First-principles data

| compound | space group | case | method | remark | result |
|---|---|---|---|---|---|
| CuCrTiS4 | Imma | +1% biaxial strain in the (100) plane, other dimensions held | GGA-PBEsol | - | DOS within ~0.4 eV of EF 0.319 states/eV per atom; electron spin polarization in an energy window around EF 31.80 %; maximum local spin moment 2.698 μB; energy difference ΔE with respect to the unstrained lattice 2.155 meV per atom; mean in-plane stress σ∥ (positive = tensile) 2.297 GPa |
| PbSi2CGe2 | P3m1 | with the lattice vectors of SnSi2CGe2 | GGA-PBE | - | DOS within ~0.4 eV of EF 0.196 states/eV per atom |
| Mn3Ni6InGa2 | P-3m1 | (0001)-plane biaxial strain: +2.4% | r²SCAN | - | DOS within ~0.4 eV of EF 0.573 states/eV per atom; electron spin polarization in an energy window around EF -37.92 %; maximum local spin moment 3.786 μB; energy difference ΔE with respect to the unstrained lattice 14.69 meV per atom; mean in-plane stress σ∥ (positive = tensile) 7.345 GPa |
| Ti2Mo4Co7 | R3m | - | PW91 | - | DOS within ~0.4 eV of EF 1.254 states/eV per atom |
| TaW2Mo | C2/m | C2/m-type order, 67% pairs of dissimilar atoms | LDA | doubtful | DOS within ~0.4 eV of EF 0.450 states/eV per atom |
| Ga3N2P | P3m1 | - | LDA | - | DOS within ~0.4 eV of EF 0.052 states/eV per atom |
| VNbO4 | I-4m2 | spins alternating (001) planes | GGA-PBEsol | doubtful | DOS within ~0.4 eV of EF 0.529 states/eV per atom |
| HfGe2NbO8 | C222 | - | GGA-PBE | - | DOS within ~0.4 eV of EF 0.240 states/eV per atom |